{"formula": "hydroxylated α-cristobalite SiO₂(101) (single silanols, 4.9 OH/nm²)", "case": "reaction Ge-O-H* + TiCl4 → Ge-O-TiCl3* + HCl (next cycle's ligand exchange; following O-H* + GeCl4 → O-GeCl3* + HCl and then O-GeCl3* + H2O → O-GeCl2(OH)* + HCl and then O-GeCl2(OH)* + H2O → O-GeCl(OH)2* + HCl and then O-GeCl(OH)2* + H2O → O-Ge(OH)3* + HCl; the grafted Ge is bonded to one O of the surface), 1.63 nm² surface cell", "xc": "r2SCAN+rVV10", "ZPE contribution to Ea (from the adsorbed state) [eV]": -0.17, "ZPE correction to the TS energy (relative to separated reactants) [eV]": -0.15, "zero-point energy correction to the adsorption energy before reaction [eV]": 0.02, "zero-point contribution to the reaction energy, with reactants and products each at infinite separation [eV]": -0.14}